ScV(PO4)2 in C2/m by r2SCAN+U shifted to the HSE06 gap -> refractive index at 589 nm (along b) 1.74, refractive index at 589 nm (at 7° from c) 1.80, refractive index at 589 nm (nearly perpendicular to the bc plane) 1.88